First-principles data

HSE06+D3(BJ) gives interstitial H near the interface of amorphous HfO2 on monolayer WS2 (0.4 Å into the monolayer WS2 from interface 2, bonded to 1 O at charge +1, bonded to 1 Hf at charge -1) (remark: one site in one model) a shortest bond distance from the H atom, to a neighbouring Hf, charge state -1 of 1.928 Å and an IAO charge of the H atom, charge state -1 of -0.41 e.